Computed values

## h-boron nitride in P6₃/mmc, Be substitutional on B complexed with an Al substitutional on B, at the measured lattice, charge +1, spin 1, about C1 symmetry, nucleus: B with 3 N at 1.42 to 1.44 Å, 1.42 Å from the atom with the most spin
PBEsol on HSE06 geometries results
isotropic ¹¹B hyperfine coupling constant: -8.16 MHz
axial part b of the boron-11 hyperfine tensor (where A∥ = a + 2b): 1.52 MHz
¹¹B quadrupolar coupling constant C_Q: 3.58 MHz
spin-up minus spin-down electron count in the atom's Voronoi cell: 0.006 electrons